According to PBEsol ΔSCF on HSE06 geometries, a Si atom (bonded to 1 H at 1.47 Å and 3 O at 1.60 to 1.64 Å; bonded to the added H; 1.3 Å into the amorphous SiO2 from the interface) at an O vacancy with added 2 H (charge 0; 0.6 Å into the amorphous HfO2 from the interface) in a stack of a-HfO$_2$-coated a-SiO$_2$ (remark: atoms' shifts narrowly missed their lab check; one small model of the interface; includes a wider rearrangement of the stack; the frozen core made Si's shifts 12% too large in test molecules) has a Si 2p chemical shift from the average binding energy in the bulk-like region of the amorphous SiO$_2$ in the absence of the defect of -0.27 eV, an initial-state contribution to the Si 2p core-level shift relative to the mean line position inside defect-free amorphous SiO$_2$ of 0.16 eV and a Si 2p binding energy shift arising from final-state effects, relative to the average line inside the amorphous SiO$_2$ in the absence of the defect of -0.43 eV.